CuRu2W in Cmcm, #63 / r²SCAN+SOC / E_f: 0.09 eV/atom
SnCd2Cs2Te4 in C2/m, #12 / MACE-MPA-0 (machine-learned potential) / cell volume per atom: 40.4 A^3/atom